{"formula": "Ir(111), with a quarter layer of O in fcc hollows (2×2)", "case": "reacted WCl6 (split into Cl5W (on Ir and O) and Cl (on Ir)), coverage 0.98 per nm²", "xc": "r²SCAN on r²SCAN+rVV10 geometries", "remark": "other products may be lower", "WF after adsorption [eV]": 5.91}
{"formula": "bare TiN(100)", "case": "intact adsorbed CoCp(CO)2, coverage 0.86 per nm²", "xc": "r²SCAN on r²SCAN+rVV10 geometries", "remark": "partly dissociated, with a bond stretched by over 18%", "WF after adsorption [eV]": 3.88}
{"formula": "Mo(110), with half a layer of O in threefold hollows (2×1)", "case": "intact adsorbed 1,2,4-triazole, coverage 0.89 per nm²", "xc": "r²SCAN on r²SCAN+rVV10 geometries", "WF after adsorption [eV]": 4.54}
{"formula": "pristine RuAl(110)", "case": "reacted SOCl2 (split into OS (on Al and Ru) and 2 × Cl (on Al and Ru)), coverage 1.00 per nm²", "xc": "r²SCAN on r²SCAN+rVV10 geometries", "remark": "other products may be lower", "WF after adsorption [eV]": 4.97}
{"formula": "(2×2)-O/Ru(0001) (0.25 ML, hcp hollow)", "case": "intact adsorbed C2H4, coverage 0.99 per nm²", "xc": "r²SCAN on r²SCAN+rVV10 geometries", "WF after adsorption [eV]": 4.82}
{"formula": "uncovered (111) face of copper", "case": "intact adsorbed iPrOH, coverage 1.14 per nm²", "xc": "r²SCAN on r²SCAN+rVV10 geometries", "WF after adsorption [eV]": 3.92}
{"formula": "adsorbate-free (111) surface of CoSi2 with Si/Co/Si as its top three atomic layers", "case": "reacted MoCl5 (split into Cl3Mo (on Co and Si), Cl (on Co and Si) and Cl (on Si)), coverage 0.91 per nm²", "xc": "r²SCAN on r²SCAN+rVV10 geometries", "remark": "other products may be lower", "WF after adsorption [eV]": 5.28}
{"formula": "bare NiAl(110)", "case": "reacted O3 (split into 3 × O (on Al and Ni)), coverage 1.08 per nm²", "xc": "r²SCAN on r²SCAN+rVV10 geometries", "remark": "other products may be lower", "WF after adsorption [eV]": 5.08}
{"formula": "uncovered (110) face of tungsten", "case": "reacted N2O (split into N2 (on W) and O (on W)), coverage 0.88 per nm²", "xc": "r²SCAN on r²SCAN+rVV10 geometries", "remark": "other products may be lower", "WF after adsorption [eV]": 4.94}
{"formula": "clean (010)-oriented NiSi surface (Pnma convention, b shorter than a and c)", "case": "reacted AlH3(NMe3) (split into C3H11AlN (on Ni and Si) and H (on Si)), coverage 0.89 per nm²", "xc": "r²SCAN on r²SCAN+rVV10 geometries", "remark": "the thin slab distorts; the surface is metastable, as it has a lower form; other products may be lower", "WF after adsorption [eV]": 3.12}
{"formula": "bare C54-phase TiSi2(001)", "case": "reacted WF6 (split into F4W (on Si and Ti), F (on Si and Ti) and F (on Ti)), coverage 0.64 per nm²", "xc": "r²SCAN on r²SCAN+rVV10 geometries", "remark": "the thin slab distorts; the surface is metastable, as it has a lower form; other products may be lower", "WF after adsorption [eV]": 4.49}
{"formula": "uncovered (111) face of rhodium", "case": "intact adsorbed OH, coverage 1.01 per nm²", "xc": "r²SCAN on r²SCAN+rVV10 geometries", "WF after adsorption [eV]": 4.70}
{"formula": "uncovered (0001) face of cobalt", "case": "reacted MeSO3H (split into CH3O2S (on Co) and OH (on Co)), coverage 1.19 per nm²", "xc": "r²SCAN on r²SCAN+rVV10 geometries", "remark": "other products may be lower", "WF after adsorption [eV]": 4.02}